DFT results

Crystal, System, Method, Remark, "log₁₀ of the net reaction rate per surface site (s⁻¹) at 150 °C, side reactions ignored", "log₁₀ of the net reaction rate per surface site (s⁻¹) at 250 °C, side reactions ignored", "log₁₀ of the net reaction rate per surface site (s⁻¹) at 350 °C, side reactions ignored", "log₁₀ of the net reaction rate per surface site (s⁻¹) at 450 °C, side reactions ignored"
amorphous SiO2 with 4.1 OH/nm², "reaction CH3O3S* + H2 → MeSO3H + H* at a full inhibitor layer of methanesulfonic acid (bound by MeSO3H + OH* → CH3SO3* + H2O; 3.4 per nm²), 1.45 nm² cell, gas at 10 Pa", transition-state theory on optB88-vdW//r²SCAN+rVV10, r2SCAN+rVV10 missed its lab check on layers' densities and losses; one patch of a glass that a learned potential made; the loss may only thin the layer; the slab has a lower form, -18.8, -14.8, -12.1, -10.1